DFT results

Ca2PtAu [Fm-3m]; DFT (LDA); mean density of states in a window of roughly ±0.2 eV centred on E_F: 0.454 states/eV per atom; average Fermi velocity: 7.179 10⁵ m/s
NbRu2Zr [Fm-3m]; optB88-vdW; mean density of states in a window of roughly ±0.2 eV centred on E_F: 0.998 states/eV per atom; average Fermi velocity: 3.403 10⁵ m/s